First-principles data

Task: estimate the r²SCAN+D3(BJ) result for the point defect Cl_Se (site 2 of 2) in Na₂PdSe₂ [Cmc2₁] (dopant: Cl, 5%).
Answer: calculated widest gap in the density of states around EF 0.817 eV and calculated highest occupied to lowest unoccupied eigenvalue gap 0.000 eV

Task: estimate the hybrid DFT (HSE06) result for SnHg₃Se₄ [I4̄2m].
Answer: average volume per atom 32 A^3/atom

Q: What does DFT (PBEsol) give for Ta₇Mo [C2/m]?
A: The unit-cell edge length a is 6.524 Å, the length of lattice vector b is 13.12 Å and the c-axis length is 3.242 Å.

Task: estimate the r²SCAN+SOC result for a TiNb₂Mo₃(110) slab [P4/mmm] (d_slab = 9.0 Å).
Answer: density of states within about 0.2 eV of the Fermi energy 0.988 states/eV per atom

Q: What does DFT (PBEsol) give for ZrHf3TaCo [Imm2]?
A: The density of states within about 0.4 eV of the Fermi energy is 1.076 states/eV per atom, the maximum local spin moment is 0.222 μ_B and the E_mix (ref. ZrHf₄Co and ZrTa₄Co, both P4/mmm) is 15.83 meV atom⁻¹.

Task: estimate the DFT (r2SCAN) result for a Mg₂AuGaSe₄(100) slab [I4̄2m] (d_slab = 11.9 Å).
Answer: VBM depth below vacuum 6.2 eV

Task: estimate the MACE-MPA-0 (machine-learned potential) result for a Hf₂VPt(110) slab [P4/mmm] (d_slab = 6.9 Å).
Answer: surface energy γ 1.7 J m-2

Q: What does r²SCAN+D3(BJ)-ATM give for the (001) surface of VIr2 [I41/amd] (11.5 Å film)?
A: The E_vac − EF is 5.1 eV.

Q: What does r²SCAN+D3(BJ) give for the point defect Liᵢ× in NaLiY₂F₈ [Cmcm] (24-atom supercell)?
A: The net spin magnetization integrated over the cell is 1 μ_B and the maximum local spin moment is 0.096 μ_B.

Q: What does r²SCAN+D3(BJ)-ATM give for a two-dimensional (2D) nanosheet of ScAgP₂Se₆ [P3̄1c] (layer number N = 1)?
A: The electron affinity (EA) is 4.0 eV.

Task: estimate the hybrid DFT (HSE06) result for the point defect Pt_Ag (next to 8 Ag and 4 Sn) in Ag₇In₂Ga₂Sn [Cmmm] (1/14 substitution).
Answer: density of states within about 0.4 eV of the Fermi energy 0.266 states/eV per atom

Q: What does DFT (PBEsol) give for a neutral Hf vacancy in HfInSe2 [R3m] (28-atom cell)?
A: The density of states within about 0.4 eV of the Fermi energy is 0.283 states/eV per atom.

Q: What does DFT (r2SCAN) give for a Ga₂Al₂N₃P(112̄0) slab [R3m] (d_slab = 8.2 Å)?
A: The VBM depth below vacuum is 4.7 eV.

Task: estimate the hybrid DFT (HSE06) result for Pb7S5Se2 [P-1].
Answer: calculated minimum direct energy gap 0.831 eV

Task: estimate the DFT (r2SCAN) result for V₁₁Mo [Immm].
Answer: unit-cell edge length a 4.218 Å, length of lattice vector b 5.991 Å, c-axis length 12.76 Å, ρ_calc 6.759 g/cm³, average distance from each atom to its closest neighbor 2.561 Å and min. internuclear distance 2.537 Å

Task: estimate the hybrid DFT (HSE06) result for a (001) slab of vanadium monoxide (VO) [P4/nmm] (d_slab = 17.9 Å) (remark: doubtful: it includes the strain energy of another functional's geometry).
Answer: surface energy γ 0.8 J m-2

Task: estimate the DFT-LDA result for a Pd₄Ni₂Ge₂Si(010) slab [Amm2] (d_slab = 10.9 Å).
Answer: density of states within about 0.2 eV of the Fermi energy 0.400 states/eV per atom

Task: estimate the rVV10 result for TaBSe [R3̄m].
Answer: average volume per atom 15 A^3/atom

Q: What does hybrid DFT (HSE06) give for a (110) slab of disilicon carbide (Si₂C) [I4₁/amd] (d_slab = 4.6 Å)?
A: The electron affinity (EA) is 5.1 eV.

Task: estimate the hybrid DFT (HSE06) result for the (110) surface of Au2AgZn [P4/mmm] (6.3 Å film).
Answer: E_vac − EF 4.4 eV

Task: estimate the rev-vdW-DF2 result for a two-dimensional (2D) nanosheet of Re₂SSe₂Te [P1̄] (2-layer-thick film).
Answer: VBM depth below vacuum 5.1 eV

Q: What does hybrid DFT (HSE06) give for the (10-10) surface of Be2Re [P63/mmc] (7.5 Å film)?
A: The density of states within about 0.2 eV of the Fermi energy is 0.371 states/eV per atom.

Task: estimate the hybrid DFT (HSE06) result for W3MoC4 [Imm2] (remark: doubtful: it includes the strain energy of another functional's geometry).
Answer: formation energy -0.2 eV atom⁻¹

Q: What does DFT (r2SCAN) give for a PtAgCu₂(112̄0) slab [R3̄m] (d_slab = 5.4 Å)?
A: The average distance from each atom to its closest neighbor is 2.553 Å, the distance between the top and bottom atomic planes of the slab is 4.230 Å and the min. internuclear distance is 2.460 Å.

Q: What does DFT (r2SCAN) give for the point defect V_Cd× (site 3 of 4) in Cd₄Zn₃Te₇ [Imm2] (28-atom supercell)?
A: The average outward breathing displacement of the defect's nearest neighbours is -0.256 Å and the maximum host-atom displacement is 0.262 Å.

Q: What does DFT-LDA give for the point defect V_Al× (site 4 of 4) in In₂GaAl₄P₇ [Cm] (supercell size: 28 atoms, reference: pure elements) (remark: doubtful: it includes the strain energy of another functional's geometry)?
A: The E_f is 5.1 eV.

Task: estimate the PBE0-1/3 result for Hf₂TeSeH₂I₂ [Pm].
Answer: calculated band-gap energy 3.2 eV

Task: estimate the DFT (r2SCAN) result for ZrTiPd₆ [P6₃/mmc].
Answer: formation energy -0.8 eV atom⁻¹

Task: estimate the DFT (r2SCAN) result for a Sc₂PdAg(110) slab [P4/mmm] (d_slab = 7.0 Å) (remark: doubtful: the k-mesh, or the interpolation on it, may be too coarse).
Answer: density of states within about 0.2 eV of the Fermi energy 0.821 states/eV per atom

Task: estimate the rev-vdW-DF2 result for a two-dimensional (2D) nanosheet of tetragonal tin monoxide (2-layer-thick film).
Answer: VBM depth below vacuum 4.8 eV
Experiment gives SnO (P4/nmm) an ionisation energy of 4.65 eV (film, p-type, measured in air, photoelectron spectroscopy in air).

Q: What does DFT (r2SCAN) give for the (100) surface of Ta4Ir [I4/m] (7.1 Å film)?
A: The average distance from each atom to its closest neighbor is 2.689 Å, the distance between the top and bottom atomic planes of the slab is 6.207 Å and the min. internuclear distance is 2.666 Å.

Q: What does vdW-DF2 give for the (010) surface of KO3I [P21/m] (12.7 Å film)?
A: The electron affinity (EA) is 2.9 eV.